PBEsol gives a neutral Cl vacancy in a sheet of Cu2MoCl6 (36-atom cell) a calculated widest gap near the Fermi level of 0.501 eV and a calculated gap between filled and empty levels of 0.000 eV.
BEEF-vdW predicts that a (10-10) film of Ti2Rh3Cu (~7 Å slab cut parallel to the {211} planes of the cubic parent structure) has a density of states within about 0.2 eV of the Fermi level of 0.825 states/eV per atom.
optB88-vdW gives a neutral vacant Os site in tetragonal Cs2OsCl4Br2 (No. 139) (cell size N_atoms = 36) a density of states within about 0.4 eV of the Fermi level of 0.773 states/eV per atom, a spin polarisation near the Fermi level of 0.01 %, a net spin moment of the cell of 7.767 μB and a largest spin moment on one atom of 1.625 μB.
PBEsol+DMFT gives Zn on the Rh site in cubic MnRhCoGe (No. 216) (1/8 substitution) a largest lasting moment of a d shell in the paramagnet of 3.626 μB and a largest instantaneous moment of a d shell of 3.769 μB.
HSE06 gives In substituting for Al in YAlGeO5 (Pbam) (1 in 4) a calculated widest gap near the Fermi level of 5.204 eV and a calculated gap between filled and empty levels of 5.204 eV.
r2SCAN predicts that Cd on the Mg site in cubic CaMgScIn (No. 216) (1/8 substitution) has a density of states within about 0.4 eV of the Fermi level of 0.594 states/eV per atom.
r2SCAN predicts that trigonal BaRhSbO6 (No. 149) has a formation energy of -1.7 eV/atom.
PET-OMat-S (machine-learned potential) predicts that monoclinic ordered Sn2.5Si0.5C (No. 6) has a formation energy of 0.6 eV/atom.
r2SCAN gives triclinic Ba4Sr4Ca5 (No. 2) a lattice constant a of 6.080 Å, a lattice constant b of 11.18 Å and a lattice constant c of 11.18 Å.
PET-OMat-S (machine-learned potential) predicts that cubic Fe5Rh3 (No. 229) has a longitudinal speed of sound in a polycrystal of 5.483 km/s, a transverse speed of sound in a polycrystal of 2.705 km/s and an elastic Debye temperature of 382.8 K.
PBEsol gives C on the P site in orthorhombic Al4PAsSb2 (No. 38) (1/4 substitution) a substitution energy of 2.4 eV.
HSE06 gives the (110) face of orthorhombic ordered Hg0.5Zn0.5S (No. 31) (film thickness 10.6 Å) a surface energy of 0.5 J/m2.
MN12-SX predicts that trigonal platinum dibismuthide (No. 164) has a density of states within about 0.4 eV of the Fermi level of 0.491 states/eV per atom.
LDA predicts that neutral interstitial O in orthorhombic AuAg14Bi (No. 38) (relative to the pure elements, supercell of 32 atoms) (remark: doubtful: it includes the strain energy of another functional's geometry) has a formation energy of -0.9 eV.
LDA predicts that Si on the Ga site (next to 1 As and 3 Sb) in orthorhombic ordered GaAs0.5Sb0.5 (No. 31) (1/16 substitution) (remark: doubtful: it includes the strain energy of another functional's geometry) has a substitution energy of 1.3 eV.
LDA gives Sc substituting for Ti in TiGa6 (P63/mmc) (1 in 6) (remark: doubtful: it includes the strain energy of another functional's geometry) a substitution energy of -0.4 eV.
PBEsol gives tetragonal CaRhGa3 (No. 107) a density of states within about 0.2 eV of the Fermi level of 0.502 states/eV per atom, a shear modulus (Hill average) of 24.24 GPa, a Young's modulus (Hill average) of 65.93 GPa, an elastic constant C11 of 101.8 GPa, an elastic constant C12 of 49.09 GPa and an elastic constant C13 of 74.32 GPa.
r2SCAN gives the (110) surface of ScPt2In (Fm-3m) (11.5 Å film) a work function of 4.2 eV.
HSE06 predicts that the (110) face of tetragonal Y3Cu2Al (No. 123) (film thickness 7.3 Å) has a density of states within about 0.2 eV of the Fermi level of 0.771 states/eV per atom.
r2SCAN predicts that Mo on the vanadium site in rhombohedral Zr2V3Ir (No. 166) (1/12 substitution) (remark: doubtful: the average over energy may be far from the value at the Fermi level itself, and can even change the other way) has a density of states within about 0.4 eV of the Fermi level of 0.761 states/eV per atom.
PBEsol gives tetragonal Hf2Ir2Co2InAl (No. 115) a density of states within about 0.4 eV of the Fermi level of 0.464 states/eV per atom, a spin polarisation near the Fermi level of 23.77 % and a largest spin moment on one atom of 0.945 μB.
r2SCAN predicts that a neutral vacant N site (site 4 of 4) in monoclinic ordered Ga0.25Al0.75N (No. 9) (cell size N_atoms = 32) has a mean outward shift of the defect site's first shell of neighbours of -0.029 Å and a largest shift of a host atom of 0.101 Å.
PBEsol gives a neutral vacant Pd site in tetragonal Y3PdZn2 (No. 123) (cell size N_atoms = 24) a density of states within about 0.4 eV of the Fermi level of 0.795 states/eV per atom.
r2SCAN+rVV10 gives a neutral vacant Te site (site 2 of 4) in monoclinic TaMo3S4Te4 (No. 6) (relative to the pure elements, supercell of 24 atoms) a formation energy of 2.1 eV.
PBEsol predicts that monoclinic Ti3NiAg2Al15 (No. 8) has a volume of 16 Å³/atom.
r2SCAN predicts that a (11-20) film of LaAgPb (about 7 Å thick, with Mg for the outermost Ag) has a density of states within about 0.2 eV of the Fermi level of 0.621 states/eV per atom.
r2SCAN gives Ag substituting for Cu in HgBa2CuO4 (P4/mmm) (1 in 4) a density of states within about 0.4 eV of the Fermi level of 0.093 states/eV per atom.
r2SCAN predicts that hexagonal Ru3Ni3GeSi2 (No. 189) has a density of 9.239 g/cm³, a mean distance to the nearest neighbour of 2.327 Å, a lattice constant a of 5.819 Å, a lattice constant c of 3.727 Å and a mean distance from Ru to its 11 nearest neighbours of 2.671 Å.
r2SCAN gives neutral Ir on the U site in tetragonal U2IrC2 (No. 139) (relative to the pure elements, supercell of 25 atoms) (remark: doubtful) a formation energy of 3.1 eV.
LDA gives orthorhombic Ta3CuPd (No. 42) a calculated band gap of 0.0 eV.
HSE06 gives orthorhombic TiVCSi (No. 25) a density of states within about 0.4 eV of the Fermi level of 0.424 states/eV per atom.
GAM predicts that cubic BaSrAgBi (No. 216) (remark: doubtful: it includes the strain energy of another functional's geometry) has a formation energy of -0.4 eV/atom.